Calculated properties

We ran LDA on a parallel InSe bilayer along the AbbA BccB → AbbA CaaC sliding path (biaxial strain of +2%, stacking sequence read from the bottom up, capital letters denote anions) (remark: not checked against measurements; the LDA lacks long-range dispersion) and found that its binding energy between the layers is 10.86 meV/Å^2.